First-principles data

1. monolayer antimonene on Zn(10-10): r2SCAN+rVV10 change in vacuum level upon adsorption of the 2D material -0.152 eV